DFT results

| crystal | symmetry | method | result |
|---|---|---|---|
| Cs2Hg2PdCl8 | C2/m | r2SCAN+rVV10 | mean atoms-in-molecules (AIM) charge on Cs 0.87 e; mean atoms-in-molecules (AIM) charge on Hg 0.90 e; mean atoms-in-molecules (AIM) charge on Pd 0.65 e; mean atoms-in-molecules (AIM) charge on Cl -0.52 e |
| Na5GdMo4O16 | I41/a | r2SCAN | mean atoms-in-molecules (AIM) charge on Na 0.90 e; mean atoms-in-molecules (AIM) charge on Gd 2.27 e; mean atoms-in-molecules (AIM) charge on Mo 2.73 e; mean atoms-in-molecules (AIM) charge on O -1.11 e |
| C6H14N2O2Si | P-1 | r2SCAN+rVV10 | mean atoms-in-molecules (AIM) charge on N -0.74 e; mean atoms-in-molecules (AIM) charge on H -0.05 e; mean atoms-in-molecules (AIM) charge on Si 3.05 e; mean atoms-in-molecules (AIM) charge on C 0.21 e; mean atoms-in-molecules (AIM) charge on O -1.05 e |
| orthorhombic Au3CaLa | Cmcm, no. 63 | r2SCAN | mean atoms-in-molecules (AIM) charge on Ca 1.39 e; mean atoms-in-molecules (AIM) charge on La 1.68 e; mean atoms-in-molecules (AIM) charge on Au -1.02 e |
| TiPdCuAl | F-43m | r2SCAN | mean atoms-in-molecules (AIM) charge on Ti 1.44 e; mean atoms-in-molecules (AIM) charge on Pd -1.97 e; mean atoms-in-molecules (AIM) charge on Cu -0.85 e; mean atoms-in-molecules (AIM) charge on Al 1.38 e |
| orthorhombic CaIrO8Ti2 | Cmmm, no. 65 | r2SCAN | mean atoms-in-molecules (AIM) charge on Ca 1.60 e; mean atoms-in-molecules (AIM) charge on Ti 2.34 e; mean atoms-in-molecules (AIM) charge on Ir 2.32 e; mean atoms-in-molecules (AIM) charge on O -1.07 e |
| triclinic C14H14Br2N6O | P-1, no. 2 | r2SCAN+rVV10 | mean atoms-in-molecules (AIM) charge on C 0.31 e; mean atoms-in-molecules (AIM) charge on H 0.21 e; mean atoms-in-molecules (AIM) charge on O -1.28 e; mean atoms-in-molecules (AIM) charge on N -0.99 e; mean atoms-in-molecules (AIM) charge on Br -0.07 e |
| orthorhombic B6RhSc2 | Pbam, no. 55 | r2SCAN | mean atoms-in-molecules (AIM) charge on Sc 1.65 e; mean atoms-in-molecules (AIM) charge on Rh -0.19 e; mean atoms-in-molecules (AIM) charge on B -0.52 e |
| alpha-B5CsO8 | - | r2SCAN | mean atoms-in-molecules (AIM) charge on Cs 0.92 e; mean atoms-in-molecules (AIM) charge on B 2.43 e; mean atoms-in-molecules (AIM) charge on O -1.64 e |
| tetragonal Cu2NiPt3 | P4/mmm, no. 123 | r2SCAN | mean atoms-in-molecules (AIM) charge on Ni 0.49 e; mean atoms-in-molecules (AIM) charge on Pt -0.42 e; mean atoms-in-molecules (AIM) charge on Cu 0.39 e |
| CuGe3Se4 | Pmn21 | r2SCAN | mean atoms-in-molecules (AIM) charge on Cu 0.44 e; mean atoms-in-molecules (AIM) charge on Ge 0.71 e; mean atoms-in-molecules (AIM) charge on Se -0.64 e |
| monoclinic Br6Ce2Li | C2/m, no. 12 | r2SCAN+rVV10 | mean atoms-in-molecules (AIM) charge on Li 0.90 e; mean atoms-in-molecules (AIM) charge on Ce 1.77 e; mean atoms-in-molecules (AIM) charge on Br -0.74 e |
| trigonal Ba6Ca2O18Ru3Ta | P3m1, no. 156 | r2SCAN | mean atoms-in-molecules (AIM) charge on Ba 1.62 e; mean atoms-in-molecules (AIM) charge on Ca 1.57 e; mean atoms-in-molecules (AIM) charge on Ru 2.05 e; mean atoms-in-molecules (AIM) charge on Ta 2.91 e; mean atoms-in-molecules (AIM) charge on O -1.22 e |
| triclinic Ba11O23W4 | P1, no. 1 | r2SCAN | mean atoms-in-molecules (AIM) charge on Ba 1.59 e; mean atoms-in-molecules (AIM) charge on W 3.07 e; mean atoms-in-molecules (AIM) charge on O -1.30 e |
| MnTi3(PO4)6 | R3 | r2SCAN+U | mean atoms-in-molecules (AIM) charge on Mn 2.16 e; mean atoms-in-molecules (AIM) charge on Ti 2.52 e; mean atoms-in-molecules (AIM) charge on P 3.91 e; mean atoms-in-molecules (AIM) charge on O -1.38 e |
| orthorhombic AuLa6Zn5 | Immm, no. 71 | r2SCAN | mean atoms-in-molecules (AIM) charge on La 1.19 e; mean atoms-in-molecules (AIM) charge on Au -1.69 e; mean atoms-in-molecules (AIM) charge on Zn -1.09 e |
| orthorhombic BiNTi4 | Cmcm, no. 63 | r2SCAN | mean atoms-in-molecules (AIM) charge on Ti 0.86 e; mean atoms-in-molecules (AIM) charge on Bi -1.46 e; mean atoms-in-molecules (AIM) charge on N -1.99 e |
| Cr5Rh6Si | Immm | r2SCAN | mean atoms-in-molecules (AIM) charge on Cr 0.85 e; mean atoms-in-molecules (AIM) charge on Rh -0.83 e; mean atoms-in-molecules (AIM) charge on Si 0.72 e |
| tetragonal Ga4MnPt3Sr2 | P-4m2, no. 115 | r2SCAN | mean atoms-in-molecules (AIM) charge on Sr 1.41 e; mean atoms-in-molecules (AIM) charge on Mn 0.48 e; mean atoms-in-molecules (AIM) charge on Pt -1.41 e; mean atoms-in-molecules (AIM) charge on Ga 0.23 e |
| trigonal B2K3O6Sr | P-3m1, no. 164 | r2SCAN | mean atoms-in-molecules (AIM) charge on K 0.86 e; mean atoms-in-molecules (AIM) charge on Sr 1.65 e; mean atoms-in-molecules (AIM) charge on B 2.40 e; mean atoms-in-molecules (AIM) charge on O -1.50 e |
| hexagonal Al3NiPtRhZr3 | P-6, no. 174 | r2SCAN | mean atoms-in-molecules (AIM) charge on Zr 1.62 e; mean atoms-in-molecules (AIM) charge on Ni -2.99 e; mean atoms-in-molecules (AIM) charge on Rh -2.49 e; mean atoms-in-molecules (AIM) charge on Pt -2.78 e; mean atoms-in-molecules (AIM) charge on Al 1.14 e |
| tetragonal AlRu3Sc4 | P4/mmm, no. 123 | r2SCAN | mean atoms-in-molecules (AIM) charge on Sc 1.47 e; mean atoms-in-molecules (AIM) charge on Ru -1.72 e; mean atoms-in-molecules (AIM) charge on Al -0.70 e |
| SrLaAu4 | Immm | r2SCAN | mean atoms-in-molecules (AIM) charge on Sr 1.46 e; mean atoms-in-molecules (AIM) charge on La 1.69 e; mean atoms-in-molecules (AIM) charge on Au -0.79 e |
| tetragonal Co3W | I4/mmm, no. 139 | r2SCAN | mean atoms-in-molecules (AIM) charge on W 0.70 e; mean atoms-in-molecules (AIM) charge on Co -0.23 e |